Simulation summary

compound & symmetry & functional & remark & highest optical phonon frequency at Γ [cm^-1] \\
\hline
YTiIr$_2$Al & I-4m2 & MACE-MPA-0 (machine-learned potential) & without LO-TO splitting & 326 \\
Pb$_2$CdSSe$_2$ & I4mm & DFT (PBEsol) & without LO-TO splitting & 197 \\
NaIrS2 & P-3m1 & DFT (PBEsol) & without LO-TO splitting & 343 \\
Pd$_2$AgGa & P4/mmm & DFT (PBEsol) & without LO-TO splitting & 222 \\
Ca8Mg2In & Imm2 & DFT (PBEsol) & without LO-TO splitting & 204 \\
Pt$_2$Ni$_5$ & I4/mmm & MEAM (force field) & without LO-TO splitting & 292 \\
YLi2RbCl6 & R-3, no. 148 & MACE-MPA-0 (machine-learned potential) & without LO-TO splitting & 326 \\
LaN$_2$ & C2/c & DFT (PBEsol) & without LO-TO splitting & 1349 \\